First-principles data

Within r2SCAN+rVV10, the 8-formula-unit SrTiO3 perovskite supercell with 4 Ba substituted for Sr (one quasi-random cell, (111) film at -2% biaxial strain, space group Cc) (remark: not checked against measurements; for one orientation of the dopants) is found to have an average Sr–ligand bond length of 2.736 Å, a shortest Sr–ligand distance of 2.687 Å, an effective number of nearest neighbors around Sr of 11.8, a maximum displacement d_max of Sr from its ideal site of 0.08 Å, an average Ba–ligand bond length of 2.786 Å and a shortest Ba–ligand distance of 2.727 Å.
Mg on B's site next to O on N's site in h-BN (P63/mmc) (at the measured lattice, charge +1, spin 1/2, about Cs symmetry, nucleus: Mg with 1 O at 1.95 Å and 3 N at 1.95 to 2.12 Å, part of the defect, 1.95 Å from the atom with the most spin) was studied in HSE06 hybrid DFT (remark: the isotropic part lacks core polarization), where its isotropic HFCC of magnesium-25 equals 10.4 MHz and its anisotropic ²⁵Mg hyperfine coupling constant b (A∥ = a + 2b) equals -0.65 MHz.